1. orthorhombic Ba2WO5 (Pnma), substitutional palladium on the tungsten site (Pd_W), 1 of 4 replaced: PBEsol+DMFT maximum long-time d-shell magnetic moment in the paramagnetic phase 0.108 μ_B, largest instantaneous d-electron local moment 1.220 μ_B
2. TiVGe (P4/nmm), (001) surface, 7.0 Å film: PBEsol+DMFT maximum long-time d-shell magnetic moment in the paramagnetic phase 0.647 μ_B, largest instantaneous d-electron local moment 1.875 μ_B, quasiparticle mass enhancement factor m*/mb 1.567
3. triclinic ordered MgHf0.5Ti0.5P2 (P-1): PBEsol+DMFT maximum long-time d-shell magnetic moment in the paramagnetic phase 0.042 μ_B, largest instantaneous d-electron local moment 1.501 μ_B, quasiparticle mass enhancement factor m*/mb 1.078
4. monoclinic MnAsS4 (C2/m), two-dimensional structure, 1-layer: PBEsol+DMFT maximum long-time d-shell magnetic moment in the paramagnetic phase 2.420 μ_B, largest instantaneous d-electron local moment 2.810 μ_B
5. trigonal InMnGaF6 (P312), (11-20) facet, film 5.4 angstroms in thickness: PBEsol+DMFT maximum long-time d-shell magnetic moment in the paramagnetic phase 4.922 μ_B, largest instantaneous d-electron local moment 4.930 μ_B
6. L12 Ni3Fe, substitutional germanium on the iron site (Ge_Fe), 1 of 8 replaced: PBEsol+DMFT maximum long-time d-shell magnetic moment in the paramagnetic phase 2.564 μ_B, largest instantaneous d-electron local moment 2.778 μ_B
7. hexagonal Ti7Nb3Ga3Sb3 (P-62m): PBEsol+DMFT maximum long-time d-shell magnetic moment in the paramagnetic phase 0.266 μ_B, largest instantaneous d-electron local moment 1.778 μ_B
8. tetragonal ordered TiTa0.5Nb0.5Te (P4mm): PBEsol+DMFT maximum long-time d-shell magnetic moment in the paramagnetic phase 0.140 μ_B, largest instantaneous d-electron local moment 1.741 μ_B, quasiparticle mass enhancement factor m*/mb 1.131
9. tetragonal TbTi2Ga4 (I4/mmm): PBEsol+DMFT maximum long-time d-shell magnetic moment in the paramagnetic phase 0.302 μ_B, largest instantaneous d-electron local moment 1.661 μ_B, quasiparticle mass enhancement factor m*/mb 1.209
10. tetragonal Sc2NiIn (P4/mmm), (110) facet, film 4.5 angstroms in thickness: PBEsol+DMFT maximum long-time d-shell magnetic moment in the paramagnetic phase 0.015 μ_B, largest instantaneous d-electron local moment 1.021 μ_B, quasiparticle mass enhancement factor m*/mb 1.029
11. orthorhombic Fe5Pt6Ni (Cmmm): PBEsol+DMFT maximum long-time d-shell magnetic moment in the paramagnetic phase 2.773 μ_B, largest instantaneous d-electron local moment 2.944 μ_B
12. monoclinic CrHfCN (Cm): PBEsol+DMFT maximum long-time d-shell magnetic moment in the paramagnetic phase 2.624 μ_B, largest instantaneous d-electron local moment 2.965 μ_B
13. tetragonal SrRu2Ge2 (I4/mmm): PBEsol+DMFT maximum long-time d-shell magnetic moment in the paramagnetic phase 0.052 μ_B, largest instantaneous d-electron local moment 1.436 μ_B, quasiparticle mass enhancement factor m*/mb 1.117
14. IrCo2Al3 (P4/mmm), neutral Al-on-Co antisite, 24-atom cell: PBEsol+DMFT maximum long-time d-shell magnetic moment in the paramagnetic phase 0.248 μ_B, largest instantaneous d-electron local moment 1.347 μ_B
15. Hf2Mn3Ge (P63/mmc): PBEsol+DMFT maximum long-time d-shell magnetic moment in the paramagnetic phase 0.798 μ_B, largest instantaneous d-electron local moment 2.137 μ_B, quasiparticle mass enhancement factor m*/mb 1.878
16. Ni9ZnSb2 (P4/mmm), Ga substituting for Zn, 1 in 4: PBEsol+DMFT maximum long-time d-shell magnetic moment in the paramagnetic phase 0.236 μ_B, largest instantaneous d-electron local moment 1.011 μ_B
17. monoclinic Fe2Pd6Ag (C2/m): PBEsol+DMFT maximum long-time d-shell magnetic moment in the paramagnetic phase 2.960 μ_B, largest instantaneous d-electron local moment 3.073 μ_B
18. tetragonal K2MnF5 (P4/mmm): PBEsol+DMFT (remark: not the ground state) maximum long-time d-shell magnetic moment in the paramagnetic phase 3.910 μ_B, largest instantaneous d-electron local moment 3.962 μ_B
19. orthorhombic Mg3MnN3 (Cmcm), neutral manganese vacancy (V_Mn), supercell size: 28 atoms: PBEsol+DMFT maximum long-time d-shell magnetic moment in the paramagnetic phase 1.634 μ_B, largest instantaneous d-electron local moment 2.244 μ_B
20. gamma-Nb4N3 (I4/mmm), substitutional cobalt on the niobium site (Co_Nb) (4-fold site), 5% Co doping: PBEsol+DMFT maximum long-time d-shell magnetic moment in the paramagnetic phase 1.120 μ_B, largest instantaneous d-electron local moment 1.648 μ_B
21. Fe6GaSi (P4/mmm), Os substituting for Fe (site 2 of 3), 8.33% Os: PBEsol+DMFT maximum long-time d-shell magnetic moment in the paramagnetic phase 2.352 μ_B, largest instantaneous d-electron local moment 2.625 μ_B
22. CsAgF3 (C2/m), Cu substituting for Ag, 1 in 6: PBEsol+DMFT maximum long-time d-shell magnetic moment in the paramagnetic phase 0.911 μ_B, largest instantaneous d-electron local moment 0.980 μ_B
23. Ru2AlSi (P4/mmm), (110) surface, 4.1 Å film: PBEsol+DMFT maximum long-time d-shell magnetic moment in the paramagnetic phase 0.161 μ_B, largest instantaneous d-electron local moment 1.447 μ_B, quasiparticle mass enhancement factor m*/mb 1.233
24. orthorhombic Ti6Nb3Fe2Co (Cmmm): PBEsol+DMFT maximum long-time d-shell magnetic moment in the paramagnetic phase 0.315 μ_B, largest instantaneous d-electron local moment 1.754 μ_B, quasiparticle mass enhancement factor m*/mb 1.274